Calculated properties

Task: estimate the r2SCAN+rVV10 result for C16H40CuN14 [I4/m].
Answer: mean atoms-in-molecules (AIM) basin volume for Cu 14.9 Å³, mean atoms-in-molecules (AIM) basin volume for C 8.9 Å³, mean atoms-in-molecules (AIM) basin volume for N 13.3 Å³ and mean atoms-in-molecules (AIM) basin volume for H 5.9 Å³

Q: What does r2SCAN give for tetragonal Y2ScRh3 [P4/mmm]?
A: The mean atoms-in-molecules (AIM) basin volume for Y is 14.3 Å³, the mean atoms-in-molecules (AIM) basin volume for Sc is 10.4 Å³ and the mean atoms-in-molecules (AIM) basin volume for Rh is 24.5 Å³.